Computed values

Task: estimate the hybrid DFT (HSE06) result for a lithium–vacancy defect pair (Li_Zn–V_Zn) in ZnO (charge -1, spin 1, about C1 symmetry, nucleus: Zn with 4 O at 1.95 to 1.97 Å, 1.97 Å from the atom with the most spin, the higher in isotropic coupling's size of 2 such).
Answer: quadrupole coupling constant of ⁶⁷Zn 11.0 MHz, η_EFG 0.35, Voronoi spin population of the atom 0.004 electrons, s contribution to the site's PAW-sphere spin magnetisation -0.005 electrons, net p-electron spin within the atom's projector augmented-wave sphere -0.007 electrons and atomic d spin population ρd (PAW sphere) 0.016 electrons